the study of adsorption in HSE06 (starting from r2SCAN's structures) run on weberite-type Pr3NbO7, (1 0 1) surface plane finished: ΔE_H* (HSE06) = 0.35 eV